Computed values

* Ni3PtGeSi3 (space group Pm), (010) biaxial strain, ε = -1%: PET-OMat-S (machine-learned potential) volume 13.3 Å3/atom
* ZrNb4Se9Te (space group P3m1): vdW-DF-cx (remark: doubtful: it includes the strain energy of another functional's geometry) formation energy from the elements -0.91 eV/atom
* Fe7La2Ba4O15 (space group Cmmm): PBE+U volume 14.9 Å3/atom
* Cd4MgSe2Te3 (space group I-4m2): PBEsol electron effective mass 0.07 mₑ
* HgRb2F4 (space group I4/mmm): PBE0@PBE calculated min. direct gap 6.157 eV
* SiGe (space group P3m1), +2% biaxial strain in the (10-10) plane, other dimensions held: GFN1-xTB (tight binding) (remark: doubtful: the gap is so narrow that the bands may be inverted) reciprocal of the direction-averaged inverse hole effective mass 0.138 mₑ
* SnCa2PCl3 (space group P4/mmm): PET-MAD-S 1.6 (machine-learned potential) lowest zone-center optical phonon frequency (negative if imaginary) -83.10 cm^-1
* Al7Ni (space group I4/mmm), (001) biaxial strain, ε = +1.2%: MEAM (force field) strain energy per atom 1.724 meV/atom, ⟨σ_∥⟩ (tension positive) 1.500 GPa
* SnSi5C6 (space group Cm), biaxially strained by +2.4% in the (001) plane, cell otherwise fixed: GFN1-xTB (tight binding) (remark: doubtful) electron effective mass 0.49 mₑ
* VZrHfSe6, two-dimensional (2D) nanosheet: PBE magnetic moment 0.12 μ_B/atom
* CdZnSi2O6 (space group R3): PBEsol (remark: without LO-TO splitting) highest Γ-point phonon frequency 767 cm^-1
* ScSbSe2Te, sheet, +2% biaxial strain in its plane: TPSS (remark: doubtful) ionization potential 4.98 eV
* MgBaF2Cl2 (space group Cm): RPBE calculated min. direct gap 5.304 eV
* Pt2NCl (space group P-4m2): LDA incompressibility 164 GPa
* Al2In4N3As3 (space group Pmm2), (001) biaxial strain, ε = -2%: PBEsol volume 18.9 Å3/atom
* Sc2GaAl2N5 (space group R-3m): PBEsol c13 90.36 GPa, c33 523.4 GPa, c44 146.3 GPa, ν_VRH 0.217, longitudinal sound velocity v_l (polycrystalline) 9.585 km s⁻¹, polycrystalline transverse sound velocity 5.765 km s⁻¹
* LaCsS2 (space group R-3m), biaxially strained by +3% in the (0001) plane, cell otherwise fixed: HSE06@PBE calculated VBM–CBM gap 3.42 eV
* PtHfS4, two-dimensional (2D) nanosheet, in-plane ε_xx = ε_yy = +1%: rSCAN EA 5.41 eV
* fluorite-type SrCl2 (space group Fm-3m), +2% biaxial strain in the (001) plane, other dimensions held: PBE (remark: without LO-TO splitting) highest Γ-point phonon frequency 168 cm^-1
* MgKSb (space group P4/nmm), (110) biaxial strain, ε = -1.5%: LDA (remark: without LO-TO splitting) highest Γ-point phonon frequency 276 cm^-1
* ZnSiN2 (space group R3m), (0001) biaxial strain, ε = +0.8%: PET-MAD-S 1.6+D3(BJ) (machine-learned potential) lowest zone-center optical phonon frequency (negative if imaginary) 183.0 cm^-1
* SnHg2S2Te (space group Imm2): AM05 calculated VBM–CBM gap 0.00 eV
* GeCO4 (space group F-43m): PBE lowest zone-center optical phonon frequency (negative if imaginary) -265.7 cm^-1, mean high-frequency relative permittivity 2.632, isotropically averaged refractive index n(λ → ∞) 1.622, linear birefringence (e-ray index minus o-ray index) 0.000
* Zn2LiNa3S4 (space group Imm2): r2SCAN volume 19.6 Å3/atom
* Ga2AlAs3 (space group Imm2): HSE06@PBE calculated min. direct gap 1.371 eV
* WMo3S8 (space group P-6m2): WC (remark: doubtful: it includes the strain energy of another functional's geometry) formation energy from the elements -0.96 eV/atom
* In2GeSiO7 (space group Cm), +2.4% biaxial strain in the (001) plane: PBE calculated VBM–CBM gap 2.00 eV
* Al2CuCo2 (space group R-3m), biaxially strained by -3.6% in the (0001) plane, cell otherwise fixed: PBE D(E) averaged from about 0.2 eV below to about 0.2 eV above E_F 1.094 states/eV per atom, spin polarization near the Fermi level -52.62 %, maximum site-projected spin moment 1.067 μ_B
* rock salt GaN (space group Fm-3m): PBE0 calculated min. direct gap 4.751 eV; vs measured: GaN (wurtzite, P63mc): band gap = 3.4 eV (at Γ)
* omeiite (OsAs2): PBE G_H 119.1 GPa, isotropic Young's modulus in the Voigt–Reuss–Hill (VRH) scheme 287.4 GPa
* AlB2 (space group P6/mmm): PET-OMat-S (machine-learned potential) lowest zone-center optical phonon frequency (negative if imaginary) 292.4 cm^-1
* SnTiSr2O6 (space group P4/mcc): PBE0 (remark: doubtful: it includes the strain energy of another functional's geometry) E − E(I4/m ordering) 7.869 meV/atom